Simulation summary

At the r²SCAN on HSE06 geometries level, Mo on In's site in bixbyite In2O3 (Ia-3) (charge +2, spin 1/2, on the In site with 6 O at a mean 2.19 Å, about C2 symmetry) shows a summed spin population Σρ(In) of 0.04 electrons, a summed spin population Σρ(Mo) of 0.79 electrons and a summed spin population Σρ(O) of 0.16 electrons.
At the r²SCAN on HSE06 geometries level, In on Zr's site in monoclinic ZrO2 (P21/c) (charge +1, spin 1, about C1 symmetry) (remark: a lower, rearranged state exists) shows a summed spin population Σρ(In) of 0.00 electrons, a summed spin population Σρ(O) of 2.08 electrons and a summed spin population Σρ(Zr) of -0.08 electrons.